With r²SCAN with a full core hole, we obtain for an O atom (of a hydroxyl; neighbours Ga at 1.87 Å (which has 4 O), In at 2.19 Å (6 O), In at 2.60 Å (5 O); H at 0.993 Å; 0.99 Å from the defect) at interstitial H (charge +1; as a hydroxyl; nearest metals Ga at 2.3 Å, Ga at 2.6 Å, In at 2.7 Å, Ga at 2.9 Å and Ga at 3.1 Å) in amorphous InGaZnO4 of low density (4.75 g/cm³) (1 eV broadening, energy scale calibrated to ZnO's measured peak) (remark: such values missed their lab check; a learned potential made the glass; includes a lasting rearrangement of the glass) an onset of the O K-edge absorption (where the cross-section reaches 0.25 Mb) of 533.76 eV, a centroid of the O K-edge absorption (over 528 to 548 eV) of 539.72 eV, a peak energy of the O K-edge absorption (1st of 3 peaks) of 537.2 eV, a peak energy of the O K-edge absorption (2nd of 3 peaks) of 539.9 eV and a peak energy of the O K-edge absorption (3rd of 3 peaks) of 544.3 eV.